Computed values

r2SCAN+rVV10 gives the reaction O-H* + HfCl4 → O-HfCl3* + HCl at a full inhibitor layer of benzotriazole (bound by benzotriazole + OH* → C6H4N3* + H2O; 2.1 per nm²) on a-SiO₂ with an OH site density of 4.1 sites/nm² (1.45 nm² supercell) (remark: one patch of a glass that a learned potential made; the slab has a lower form) a q_Bader of the reacting Hf atom at the transition state of 2.51 e and a q_Bader of the reacting Cl atom at the transition state of -0.56 e.
r2SCAN+rVV10 predicts that the reaction Hf(OiPr)4 → Hf(OiPr)3* + OiPr* (Hf(OiPr)4 = tetraisopropoxohafnium) at a full inhibitor layer of butanethiol (bound by BuSH → C4H9* + S* + ½ H2; 2.7 per nm²) on bare W(110) surface (1.48 nm² supercell) (remark: an unconfirmed saddle; the inhibitors move aside, over an unknown barrier) has a q_Bader of the reacting Hf atom at the transition state of 2.55 e and a q_Bader of the reacting O atom at the transition state of -1.16 e.
r2SCAN+rVV10 predicts that the reaction HfCl4 → HfCl3* + Cl* at a full inhibitor layer of butanethiol (bound by BuSH → C4H9S* + ½ H2; 5.7 per nm²), less one molecule per cell, on bare Ru(0001) surface (1.57 nm² supercell) has a q_Bader of the reacting Hf atom at the transition state of 2.17 e and a q_Bader of the reacting Cl atom at the transition state of -0.53 e.
r2SCAN+rVV10 gives the etch step CCl4(g) → CCl3 (near the surface, with no covalent bond to it) + Cl (on 2 Hf), where the CCl3 is held as a cation (CCl4 breaking its C-Cl bond) on bare (001) surface of monoclinic HfO₂ (1.06 nm² surface cell) (remark: the surface is metastable, as it has a lower form) a q_Bader(Hf, reacting atom) at the TS of 2.66 e, a q_Bader(O, reacting atom) at the TS of -1.29 e, a q_Bader(C, reacting atom) at the TS of 0.47 e and a q_Bader(Cl, reacting atom) at the TS of -0.62 e.
r2SCAN+rVV10 predicts that the ligand transfer F* + Si(CH3)4 → CH3* + SiF(CH3)3, which hands CH3 to the added Hf atom (originally bonded to 6 F) on HfF₄ (100) with one HfF₄ unit added (1.52 nm² surface cell) has a q_Bader(Hf, reacting atom) at the TS of 2.82 e, a q_Bader(F, reacting atom) at the TS of -0.80 e, a q_Bader(Si, reacting atom) at the TS of 2.90 e and a q_Bader(C, reacting atom) at the TS of -0.63 e.
r2SCAN+rVV10 gives the reaction HfCl4 → HfCl3* + Cl* (dissociative adsorption) on bare Cu(111) (0.88 nm² cell) a Bader charge of reacting Hf (TS) of 2.19 e and a Bader charge of reacting Cl (TS) of -0.58 e.
r2SCAN+rVV10 gives the reaction O-Hf(C5H5)(NMe2)2* + H2O → O-Hf(C5H5)(NMe2)(OH)* + HNMe2 (co-reactant's ligand exchange; following O-H* + HfCp(NMe2)3 → O-Hf(C5H5)(NMe2)2* + HNMe2; the grafted Hf is bonded to two O of the surface) on hydroxylated m-ZrO₂(-111) (4.5 bridging OH nm⁻²) (1.33 nm² surface cell) a Bader charge of reacting Hf (TS) of 2.50 e, a Bader charge of reacting N (TS) of -1.22 e, a Bader charge of reacting O (TS) of -1.29 e and a Bader charge of reacting H (TS) of 0.58 e.
r2SCAN+rVV10 gives the reaction N-H* + Hf(NMe2)4 → N-Hf(NMe2)3* + HNMe2 (Hf(NMe2)4 = tetrakis(dimethylamido)hafnium) at a full inhibitor layer of benzotriazole (bound by benzotriazole + NH2* → C6H4N3* + NH3; 3.4 per nm²), less one molecule per cell, on amorphous Si₃N₄ film surface with NH₂ and NH site densities of 4.3 and 4.3 nm⁻², respectively (1.16 nm² supercell) (remark: one patch of a glass that a learned potential made; the slab has a lower form) a q_Bader of the reacting Hf atom at the transition state of 2.42 e.
r2SCAN+rVV10 predicts that the reaction Hf(NMe2)3* → Hf(NMe2)2* + NMe2* (further dissociation; following Hf(NMe2)4 → Hf(NMe2)3* + NMe2*; the grafted Hf is bonded to one N of the surface) on bare TiN(100) (1.16 nm² cell) (remark: its electronic state is in doubt) has a Bader charge of reacting Hf (TS) of 1.69 e and a Bader charge of reacting N (TS) of -1.21 e.
r2SCAN+rVV10 predicts that the reaction O-Hf(C5H5)(NMe2)2* + H2O → O-Hf(C5H5)(NMe2)(OH)* + HNMe2 (co-reactant's ligand exchange; following O-H* + HfCp(NMe2)3 → O-Hf(C5H5)(NMe2)2* + HNMe2; the grafted Hf is bonded to one O of the surface) on amorphous Ta₂O₅ surface bearing 4.7 OH groups per nm² (1.27 nm² surface cell) (remark: one patch of a glass that a learned potential made) has a Bader charge of reacting Hf (TS) of 2.45 e and a Bader charge of reacting N (TS) of -1.22 e.